Computed values

Q: What does ωB97M-V//ωB97X-D3(BJ) give for gaseous Ir(NH3) (name: ammineiridium)?
A: The Ir 6s share of the extra electron's orbital in the fragmented anion is 92 %, the share of the extra electron's orbital in the fragmented anion that lies outside the free atoms' occupied shells is 4 % and the root-mean-square radius of the extra electron's orbital in the fragmented anion is 2.1 Å.